Computed values

an O vacancy near the interface of amorphous HfO₂ on single-layer WSe₂ (a-HfO₂ side, 1.5 Å from interface 2, site with 3 Hf nearest neighbors) was studied in HSE06+D3(BJ) (remark: one site in one model; one charge is only metastable; a nearby site is lower; a lower state of another sort isn't counted; a lower structure may be missing; this method missed its lab check; includes rebonding), where its vertical level above valence band of monolayer WSe2 (charge +1 to +2) equals 0.51 eV, its reorganization energy in the final charge state, q = +1 → +2 equals 1.30 eV and its mass-weighted displacement ΔQ between charge states +2 and +1 equals 13.7 amu^½ Å.